Calculated properties

r2SCAN+rVV10 gives CdTe (Pm-3n, No. 223) a ρ of 4.60 g/cc, a formation energy ΔE$_{cp}$ relative to the most competing phases of 153 meV per atom and an atomisation energy per atom of 2.28 eV atom⁻¹. As measured, CdTe (F-43m) has a cohesive energy of 2.06 eV per atom (heats of formation). As measured, CdTe (cubic, F-43m) has a density of 5.86 g/cm³.

r2SCAN+U predicts that IrFeNa$_{2}$O$_{6}$ (P2$_{1}$/c, No. 14) (remark: the magnetic order is undecided) has a largest atomic magnetic moment of 3.79 μ_B, a volume magnetization μ$_{0M}$ of 0.00 T, an absolute DOS spin polarization at E$_{F}$ of 0.00 % and an energy gain of the FM state over the most stable alternative spin configuration of 0.0 meV per magnetic atom.

DFT-r2SCAN predicts that the (2-1-13) facet of AlGa$_{4}$Cu$_{3}$V$_{12}$N$_{4}$ (R3, No. 146) has a γ$_{surf}$ of 2.67 J m⁻².

a study of an altermagnet's splitting in HSE06 (with r2SCAN+U's k-mesh correction) predicts that MoLaO$_{3}$ (Pnma, No. 62) (remark: from a coarse k-mesh) has an average altermagnetic spin splitting (HSE06) of 0.011 eV.